compound, symmetry, system, functional, result
hexagonal Gd₂O₃, P-3m1, +2.25% shear strain between [1-100] and [0001], PBEsol, ⟨dNN⟩ 2.293 Å; shortest Gd–X distance (X in the first shell) 2.227 Å; distance from gadolinium to the furthest atom in its first coordination sphere 2.620 Å
Al1 Ga1 In1 P3, Cm, on the lattice of InGaAlAs3, r2SCAN, ⟨dNN⟩ 2.477 Å; average distance from the P site to its 4 nearest neighbors 2.519 Å
ordered Ta₀.₂₅Nb₀.₇₅, P4/nmm, on the lattice of TaW3, r2SCAN, ⟨dNN⟩ 2.761 Å; average distance from the Nb site to its first coordination shell 2.853 Å
Rh2O3(II)-type Ga₂O₃, -, "+1% biaxial strain in the (010) plane, other dimensions held", HSE06, ⟨dNN⟩ 1.942 Å; shortest Ga–X distance (X in the first shell) 1.942 Å; distance from gallium to the furthest atom in its first coordination sphere 2.153 Å
Hf1 O8 Sr1 V2, C2/m, "+1.5% uniaxial strain along [001], other dimensions held", r2SCAN, ⟨dNN⟩ 1.802 Å; shortest O–X distance (X in the first shell) 1.647 Å; distance from oxygen to the furthest atom in its first coordination sphere 1.753 Å
As1 Cd2 Sb3 Sn2, C2, "+3% uniaxial strain along [100], other dimensions held", r2SCAN, ⟨dNN⟩ 2.749 Å; shortest Sn–X distance (X in the first shell) 2.690 Å; distance from tin to the furthest atom in its first coordination sphere 2.858 Å
Al1 K1 Si1, P-6m2, on the lattice of KGaSi, r2SCAN, ⟨dNN⟩ 2.805 Å; average distance from the Al site to its 3 nearest neighbors 2.394 Å
Cd3 Pb1 S2 Te2, P3m1, on the lattice of HgCd3S2Te2, r2SCAN, ⟨dNN⟩ 2.651 Å; average distance from the Pb site to its 4 nearest neighbors 2.983 Å
Ti3Cu4Si2, P-62m, on the lattice of Ti3Cu4Ge2, r2SCAN, ⟨dNN⟩ 2.437 Å; average distance from the Si site to its 9 nearest neighbors 2.561 Å
Ga2 Ge3 In1 La3 Y3, C2, "+3% biaxial strain in the (001) plane, other dimensions held", r2SCAN, ⟨dNN⟩ 2.931 Å; shortest Ge–X distance (X in the first shell) 2.696 Å; distance from germanium to the furthest atom in its first coordination sphere 2.845 Å
Cd1 Cl3 Fr1, Pm-3m, +1.5% shear strain between [110] and [001], r2SCAN, ⟨dNN⟩ 2.857 Å; shortest Cd–X distance (X in the first shell) 2.642 Å; distance from cadmium to the furthest atom in its first coordination sphere 2.642 Å
Pb1 Te2, I4/mcm, +6.75% shear strain between [110] and [001], r2SCAN, ⟨dNN⟩ 2.950 Å; shortest Pb–X distance (X in the first shell) 3.298 Å; distance from lead to the furthest atom in its first coordination sphere 3.516 Å
C2 Cu1 Na1, P4/mmm, "+2% biaxial strain in the (110) plane, other dimensions held", r2SCAN, ⟨dNN⟩ 1.773 Å; shortest C–X distance (X in the first shell) 1.252 Å; distance from carbon to the furthest atom in its first coordination sphere 1.252 Å
Li2 Ni3 Ti1, P4/mmm, on the lattice of TiNi3Zn2, r2SCAN, ⟨dNN⟩ 2.496 Å; average distance from the Li site to its 12 nearest neighbors 2.602 Å
Nb1 Se4 Ti1, P2/m, "+2% biaxial strain in the (001) plane, other dimensions held", r²SCAN+D3(BJ), ⟨dNN⟩ 2.577 Å; shortest Ti–X distance (X in the first shell) 2.568 Å; distance from titanium to the furthest atom in its first coordination sphere 2.581 Å
In2 N1 Sb1, P3m1, on the lattice of In2NAs, r2SCAN, ⟨dNN⟩ 2.318 Å; average distance from the Sb site to its 4 nearest neighbors 2.666 Å
S4 Se2 Sn2 Zr1, P3m1, "+3% uniaxial strain along [11-20], other dimensions held", r²SCAN+D3(BJ), ⟨dNN⟩ 2.592 Å; shortest Se–X distance (X in the first shell) 2.670 Å; distance from selenium to the furthest atom in its first coordination sphere 2.712 Å
Li2 Ta3, I4/mmm, on the lattice of Ta3Cu2, r2SCAN, ⟨dNN⟩ 2.683 Å; average distance from the Li site to its 14 nearest neighbors 2.891 Å
Al2 Mg2 S3 Te2, P-3m1, "-2.4% biaxial strain in the (0001) plane, other dimensions held", HSE06+D3, ⟨dNN⟩ 2.398 Å; shortest Al–X distance (X in the first shell) 2.157 Å; distance from aluminum to the furthest atom in its first coordination sphere 2.157 Å
Au4 In2 La5 Y1, I4mm, on the lattice of La5YAu4Ag2, r2SCAN, ⟨dNN⟩ 3.191 Å; average distance from the In site to its 14 nearest neighbors 3.513 Å
F4 Nb1, I4/mmm, "+2% uniaxial strain along [100], other dimensions held", r²SCAN+rVV10, ⟨dNN⟩ 1.945 Å; shortest F–X distance (X in the first shell) 1.873 Å; distance from fluorine to the furthest atom in its first coordination sphere 2.075 Å
Co1 La2 Ni1 O6, R-3, +2.4% shear strain between [11-20] and [1-100], r2SCAN, ⟨dNN⟩ 2.011 Å; shortest Co–X distance (X in the first shell) 1.886 Å; distance from cobalt to the furthest atom in its first coordination sphere 1.901 Å
Cd1 Mg1 S3 Zn1, R3m, "+2% uniaxial strain along [11-20], other dimensions held", r2SCAN, ⟨dNN⟩ 2.422 Å; shortest Cd–X distance (X in the first shell) 2.521 Å; distance from cadmium to the furthest atom in its first coordination sphere 2.553 Å
S1 Sc4 Se3 Te2, C2, "+2% biaxial strain in the (010) plane, other dimensions held", r2SCAN, ⟨dNN⟩ 2.707 Å; shortest Te–X distance (X in the first shell) 2.925 Å; distance from tellurium to the furthest atom in its first coordination sphere 2.961 Å